First-principles data

We ran r2SCAN on the nitrogen-hydrogen pair (N_{O}–Hᵢ) in β-Ga₂O₃ (O site type: 3 × Ga at mean 1.87 Å, spin polarization 0 μB at q = +2 and 1 μB at q = +1, metastable minimum used for q = +1) (remark: one charge is never the lowest (negative U); the pair isn't bound at some charges; the host also self-traps holes; such barriers missed their lab check, and real ones can be far lower) and found that its classical barrier to hole trapping by the defect in charge state +1, from configuration-coordinate curves is 0.56 eV.

We ran r2SCAN on the vacancy-hydrogen pair (v_{As}–Hᵢ) in ZB GaAs (μ_tot(q = +2) = 0 μB, μ_tot(q = +1) = 1 μB, q = +1 in a metastable atomic configuration) (remark: one charge is never the lowest (negative U); such barriers missed their lab check, and real ones can be far lower) and found that its classical e⁻ capture barrier (CCD curve crossing, q_initial = +2) is 0.01 eV, its Marcus barrier height for electron trapping at the defect with charge +2 is 0.00 eV, its classical barrier to hole trapping by the defect in charge state +1, from configuration-coordinate curves is 0.00 eV and its Marcus activation energy for hole capture by the defect in charge state +1 is 0.00 eV.

When Cu on Ti's site in rutile TiO2 (P42/mnm) (net spin 1 μB at charge -2 and 0 μB at charge -3) is calculated with HSE06 (remark: the carrier changes its orbital on the way; depends on the cell's size; the host also self-traps holes; from an extrapolated curve; such barriers missed their lab check, and real ones can be far lower), the classical barrier to hole trapping by the defect in charge state -3, from configuration-coordinate curves is 1.44 eV.

We ran r2SCAN on a fluorine substitutional on oxygen (F_{O}) in cubic Y₂O₃ (spin-polarized, total moment 0 μB at charge state +1 and 1 μB at charge state 0) (remark: the host also self-traps holes; such barriers missed their lab check, and real ones can be far lower) and found that its classical barrier to hole trapping by the defect in charge state 0, from configuration-coordinate curves is 1.95 eV.